DFT results

Crystal, Space group, System, Theory, Remark, Electron effective mass [electron masses]
Si2H2Cl4, P21/c, +1% uniaxial strain along [001], LAK, doubtful, 1.84
BaCaGeS4, P21/m, -1% uniaxial strain along [100], DFT-r2SCAN, -, 0.87